| Compound | Case | Theory | Remark | Result |
|---|---|---|---|---|
| lateral Th transport along the coincidence interface of the (111) face of Ir with the Si-terminated (111) face of 3C-SiC | commensurate 4:3 interface supercell, rotated 30°, SiC strained 1.9%/1.9% | RPBE | the same calculation in r2SCAN missed its lab check; an idealized interface | activation energy including any defect formation (along [-101]) 3.51 eV; activation energy including any defect formation (along [1-21]) 3.51 eV; activation energy in the easiest direction minus the bulk's 0.65 eV; activation energy in the easiest direction minus the bulk's, plus the segregation energy -1.00 eV |
| Al transport along the Σ7 symmetric tilt grain boundary of fcc Ir (boundary plane (321), tilt axis [-111]) | - | DFT-PBEsol | the same calculation in r2SCAN missed its lab check | activation energy including any defect formation (along [-111]) 2.69 eV; activation energy including any defect formation (along [1-45]) 2.88 eV; activation energy in the easiest direction minus the bulk's -1.75 eV; activation energy in the easiest direction minus the bulk's, plus the segregation energy -1.94 eV |
| Bi diffusion along the coincidence interface of Cu(111) with Ti-terminated TiN(111) | matched at 4:3 surface cells, rotated by 30°, TiN strained by -2.4% and -2.4% | DFT-r2SCAN | this method missed its lab check; an idealized interface | activation energy including any defect formation (along [-101]) 0.87 eV; activation energy including any defect formation (along [1-21]) 0.87 eV; activation energy in the easiest direction minus the bulk's -0.59 eV; activation energy in the easiest direction minus the bulk's, plus the segregation energy -0.99 eV |
| H diffusion along the Σ9 (114)[1-10] symmetric tilt grain boundary in fcc Rh | - | RPBE | the same calculation in r2SCAN missed its lab check | activation energy including any defect formation (along [1-10]) 0.15 eV; activation energy including any defect formation (along [22-1]) 0.57 eV; activation energy in the easiest direction minus the bulk's -0.22 eV; activation energy in the easiest direction minus the bulk's, plus the segregation energy -0.40 eV |
| H diffusion along the Σ7 (0001) twist grain boundary in hcp Ru | - | DFT-PBEsol | the same calculation in r2SCAN missed its lab check | activation energy including any defect formation (along [3-1-20]) 0.69 eV; activation energy including any defect formation (along [-15-40]) 0.69 eV; activation energy in the easiest direction minus the bulk's 0.10 eV; activation energy in the easiest direction minus the bulk's, plus the segregation energy -0.12 eV |
| lateral C transport along the coincidence interface of the (111) face of Cu with the Si-terminated (111) face of 3C-SiC | commensurate 13:9 interface supercell, rotated 13.9°, SiC strained -1.4%/-1.4% | RPBE | the same calculation in r2SCAN missed its lab check; an idealized interface | activation energy including any defect formation (along [-101]) 0.75 eV; activation energy including any defect formation (along [1-21]) 0.75 eV; activation energy in the easiest direction minus the bulk's -0.31 eV; activation energy in the easiest direction minus the bulk's, plus the segregation energy -0.74 eV |
| F diffusion along the Rh(111)/N-terminated WC-type TaN(0001) coincidence interface | commensurate 16:13 interface supercell, rotated 13.9°, TaN strained 1.5%/1.5% | DFT-r2SCAN | this method missed its lab check; an idealized interface | activation energy including any defect formation (along [-101]) 1.98 eV; activation energy including any defect formation (along [1-21]) 1.98 eV |
| N diffusion along the Σ3(111)[1-10] symmetric tilt GB in bcc Ta | - | RPBE | the same calculation in r2SCAN missed its lab check | activation energy including any defect formation (along [1-10]) 2.22 eV; activation energy including any defect formation (along [11-2]) 2.22 eV; activation energy in the easiest direction minus the bulk's 0.83 eV; activation energy in the easiest direction minus the bulk's, plus the segregation energy 0.22 eV |